First-principles data

## LaAlO3 in non-crystalline form, reaction La-O + HCl → La-Cl + H-O of one molecule with one La-O bond, one 2.67-Å bond chosen as typical, the La under attack bonded to 7 O, the departing O to 1 Al and 3 La at 100°, 102° and 103° to that bond, in the reacted structure
r2SCAN+rVV10 results
remark: a learned potential made the glass; other bonds change too; the molecule falls apart with no barrier
distance between the attacked La and the leaving O: 4.08 Å
La(attacked)–Cl(molecule) distance: 3.02 Å
distance d(Cl–H) between the molecule's Cl and the H being transferred: 1.97 Å
O(leaving)–H(transferred) distance: 0.98 Å

## La2Hf2O7 in non-crystalline form, reaction La-O + HF → La-F + H-O of one molecule with one La-O bond, one 2.58-Å bond chosen as typical, the La under attack bonded to 9 O, the departing O to 2 Hf and 2 La at 92°, 98° and 140° to that bond, in the reacted structure
r2SCAN+rVV10 results
remark: a learned potential made the glass; other bonds change too; the molecule falls apart with no barrier; the attacked bond doesn't fully break
distance between the attacked La and the leaving O: 2.68 Å
La(attacked)–F(molecule) distance: 2.27 Å
distance d(F–H) between the molecule's F and the H being transferred: 3.59 Å
O(leaving)–H(transferred) distance: 1.00 Å